## ScCu₂Au₈ (C2/m)
DFT (r2SCAN) results
Drude plasma energy ħΩ_p: 4.88 eV
RMS Fermi velocity: 7.38 ×10⁵ m/s
ρλ: 16.2 ×10⁻¹⁶ Ω m²
minimum unscreened plasma frequency: 4.61 eV
maximum plasma frequency: 5.15 eV
electrical resistivity times electron mean free path (ρ·λ) for transport along the best axis: 14.6 ×10⁻¹⁶ Ω m²

## ordered ScMg₀.₅Zn₁.₅ (P3̄m1)
DFT (r2SCAN) results
Drude plasma energy ħΩ_p: 4.80 eV
RMS Fermi velocity: 5.30 ×10⁵ m/s
ρλ: 11.9 ×10⁻¹⁶ Ω m²
minimum unscreened plasma frequency: 4.67 eV
maximum plasma frequency: 5.04 eV
electrical resistivity times electron mean free path (ρ·λ) for transport along the best axis: 10.9 ×10⁻¹⁶ Ω m²

## Cs₃LiPu₂Br₉ (P3̄m1)
r²SCAN+U results
Drude plasma energy ħΩ_p: 0.28 eV
RMS Fermi velocity: 0.52 ×10⁵ m/s
ρλ: 354 ×10⁻¹⁶ Ω m²
minimum unscreened plasma frequency: 0.12 eV
maximum plasma frequency: 0.33 eV
electrical resistivity times electron mean free path (ρ·λ) for transport along the best axis: 256 ×10⁻¹⁶ Ω m²

## Sc₂AuAl₂ (P4/mbm)
DFT (r2SCAN) results
Drude plasma energy ħΩ_p: 2.90 eV
RMS Fermi velocity: 3.11 ×10⁵ m/s
ρλ: 19.2 ×10⁻¹⁶ Ω m²
minimum unscreened plasma frequency: 2.68 eV
maximum plasma frequency: 3.29 eV
electrical resistivity times electron mean free path (ρ·λ) for transport along the best axis: 14.5 ×10⁻¹⁶ Ω m²

## BaPd₆As₄ (P6̄m2)
DFT (r2SCAN) results
Drude plasma energy ħΩ_p: 3.73 eV
RMS Fermi velocity: 4.11 ×10⁵ m/s
ρλ: 15.3 ×10⁻¹⁶ Ω m²
minimum unscreened plasma frequency: 3.42 eV
maximum plasma frequency: 4.29 eV
electrical resistivity times electron mean free path (ρ·λ) for transport along the best axis: 11.7 ×10⁻¹⁶ Ω m²

## Mg₂Ag₄Zn (Cmmm)
DFT (r2SCAN) results
Drude plasma energy ħΩ_p: 6.86 eV
RMS Fermi velocity: 10.4 ×10⁵ m/s
ρλ: 11.4 ×10⁻¹⁶ Ω m²
minimum unscreened plasma frequency: 5.81 eV
maximum plasma frequency: 8.17 eV
electrical resistivity times electron mean free path (ρ·λ) for transport along the best axis: 8.65 ×10⁻¹⁶ Ω m²

## Lu-123 (Ba₂LuCu₃O₇)
DFT (r2SCAN) results
Drude plasma energy ħΩ_p: 2.20 eV
RMS Fermi velocity: 3.54 ×10⁵ m/s
ρλ: 38.3 ×10⁻¹⁶ Ω m²
minimum unscreened plasma frequency: 0.63 eV
maximum plasma frequency: 3.27 eV
electrical resistivity times electron mean free path (ρ·λ) for transport along the best axis: 18.5 ×10⁻¹⁶ Ω m²

## ordered BaMg₂Ge₀.₅Si₁.₅ (P4̄m2)
DFT (r2SCAN) results
Drude plasma energy ħΩ_p: 4.24 eV
RMS Fermi velocity: 8.87 ×10⁵ m/s
ρλ: 27.8 ×10⁻¹⁶ Ω m²
minimum unscreened plasma frequency: 0.49 eV
maximum plasma frequency: 5.18 eV
electrical resistivity times electron mean free path (ρ·λ) for transport along the best axis: 18.7 ×10⁻¹⁶ Ω m²